Computed values

r2SCAN+rVV10 shifted to the HSE06 gap predicts that ClCs₂HS in P4/nmm has a n⊥c (λ = 589 nm) of 1.77 and a real part of the refractive index for E ∥ c at 589 nm of 1.80.
r2SCAN shifted to the HSE06 gap gives Ga₂K₂O₇Sb₂ in P-3m1 a n⊥c (λ = 589 nm) of 1.84 and a real part of the refractive index for E ∥ c at 589 nm of 1.78.
r2SCAN shifted to the HSE06 gap predicts that MgZn2MnS4 in I-42m has a n⊥c (λ = 589 nm) of 2.26 and a real part of the refractive index for E ∥ c at 589 nm of 2.28.
r2SCAN shifted to the HSE06 gap gives GaHO₄Sr₃ in I4/mcm a n⊥c (λ = 589 nm) of 1.88 and a real part of the refractive index for E ∥ c at 589 nm of 1.90.
r2SCAN+U shifted to the HSE06 gap predicts that Fe₄MoO₁₅Sr₅ in C2/m has a n (λ = 589 nm, E nearly ⊥ bc) of 1.78, a refractive index at 589 nm for light polarized along b of 1.97 and a 589 nm refractive index for polarization 7° off the c-axis of 2.13.
r2SCAN shifted to the HSE06 gap gives AgZnPS4 in I-4 a n⊥c (λ = 589 nm) of 2.43 and a real part of the refractive index for E ∥ c at 589 nm of 2.38.
r2SCAN+U shifted to the HSE06 gap predicts that NdCoB5O10 in P21/c has a refractive index at 589 nm for light polarized at 12° to a of 1.75, a refractive index at 589 nm for light polarized along b of 1.78 and a 589 nm refractive index for polarization 53° off the c-axis of 1.79.
r2SCAN+rVV10 shifted to the HSE06 gap gives AlCdSbTe in R3m a n⊥c (λ = 589 nm) of 3.45 and a real part of the refractive index for E ∥ c at 589 nm of 3.53.
r2SCAN shifted to the HSE06 gap predicts that Bi₂FInS₄ in C2/m has a 589 nm refractive index for polarization 55° off the c-axis of 2.79, a refractive index at 589 nm for light polarized at 19° to a of 3.11 and a refractive index at 589 nm for light polarized along b of 3.16.
r2SCAN+rVV10 shifted to the HSE06 gap predicts that Br₄Tl in C2/m has a refractive index at 589 nm for light polarized along b of 2.12, a 589 nm refractive index for polarization 49° off the c-axis of 2.15 and a refractive index at 589 nm for light polarized at 38° to a of 2.38.
r2SCAN shifted to the HSE06 gap predicts that Na3Ho3TeS8 in R-3m has a n⊥c (λ = 589 nm) of 2.95 and a real part of the refractive index for E ∥ c at 589 nm of 2.52.
r2SCAN+U shifted to the HSE06 gap gives Mn3Fe2O8 in Pmn21 an a-axis refractive index at 589 nm of 2.68, a refractive index at 589 nm for light polarized along b of 1.78 and a real part of the refractive index for E ∥ c at 589 nm of 2.11.
r2SCAN shifted to the HSE06 gap predicts that Cu₂F₂O₄Sr₃ in I4/mmm has a n⊥c (λ = 589 nm) of 2.44 and a real part of the refractive index for E ∥ c at 589 nm of 1.78.
r2SCAN+rVV10 shifted to the HSE06 gap predicts that AgNdSSe₂Sr in Cmcm has an a-axis refractive index at 589 nm of 2.83, a refractive index at 589 nm for light polarized along b of 2.79 and a real part of the refractive index for E ∥ c at 589 nm of 2.73.
r2SCAN+rVV10 shifted to the HSE06 gap predicts that Cl₆KPb₂Tl in R3 has a n⊥c (λ = 589 nm) of 2.03 and a real part of the refractive index for E ∥ c at 589 nm of 1.98.
r2SCAN shifted to the HSE06 gap gives Rb2BiF7 in C2/c a 589 nm refractive index for polarization 19° off the c-axis of 1.54, a refractive index at 589 nm for light polarized along b of 1.57 and a refractive index at 589 nm for light polarized at 17° to a of 1.58.
r2SCAN+U+rVV10 shifted to the HSE06 gap gives Cl₆CsTiZn in C2 a 589 nm refractive index for polarization 27° off the c-axis of 1.74, a refractive index at 589 nm for light polarized at 33° to a of 1.76 and a principal refractive index at 589 nm (18° from b) of 1.76.
r2SCAN+rVV10 shifted to the HSE06 gap predicts that Mo₂Se₂Te₄W in P3m1 has a n⊥c (λ = 589 nm) of 4.92 and a real part of the refractive index for E ∥ c at 589 nm of 3.66.
r2SCAN shifted to the HSE06 gap with spin–orbit coupling predicts that BiCl₆Sc in C2 has a RI (λ = 589 nm, ⊥ ab plane) of 1.97, an a-axis refractive index at 589 nm of 2.08 and a refractive index at 589 nm for light polarized along b of 2.08.
r2SCAN+rVV10 shifted to the HSE06 gap predicts that Rb5P4 in C2/m has an index of refraction at 589 nm for light polarized almost perpendicular to the ac-plane of 1.88, a refractive index (589 nm, nearly ⊥ ab plane) of 1.99 and a refractive index at 589 nm for light polarized at 9° to a of 2.52.
r2SCAN+rVV10 shifted to the HSE06 gap predicts that Au₂BaBr₈ in I422 has a n⊥c (λ = 589 nm) of 2.54 and a real part of the refractive index for E ∥ c at 589 nm of 3.24.
r2SCAN+rVV10 shifted to the HSE06 gap gives C10H22N4O10 in C2 a refractive index at 589 nm for light polarized along b of 1.56, a n (λ = 589 nm, E nearly ⊥ bc) of 1.71 and a 589 nm refractive index for polarization 5° off the c-axis of 1.76.
r2SCAN+rVV10 shifted to the HSE06 gap predicts that BeF₄InK in P2₁/m has a real part of the refractive index for E ∥ c at 589 nm of 1.68, an index of refraction for 589 nm light polarized perpendicular to the bc-plane of 1.79 and a refractive index at 589 nm for light polarized along b of 3.01.
r2SCAN+rVV10 shifted to the HSE06 gap predicts that C₁₆H₂₄N₆O₈ in P-1 has a refractive index at 589 nm for light polarized at 46° to a of 1.50, a principal refractive index at 589 nm (34° from b) of 1.78 and a 589 nm refractive index for polarization 34° off the c-axis of 1.82.